DFT results

Within r2SCAN, Al at the Σ13 (31-40)[0001] symmetric tilt grain boundary in hcp Ru (substituting on the most compressed Ru site, one solute atom per 0.83 nm²) (remark: this method missed its lab check) is found to have an impurity segregation energy with respect to the substitutional position in bulk Ru (negative = attractive) of -0.50 eV. Mo at the Ru/TiN coincidence phase boundary, (0001) plane of Ru against the Ti-terminated (111) plane of TiN (Γ = 1/1.01 atoms/nm², 16:13 interface supercell, twisted by 13.9°, TiN lattice strained 0.3% and 0.3%) was studied in PBEsol (remark: not checked against measurements; an idealized interface, with no sites tried inside the TiN), where its E_seg,min (from a bulk Ru substitutional site, negative if bound) equals -0.11 eV.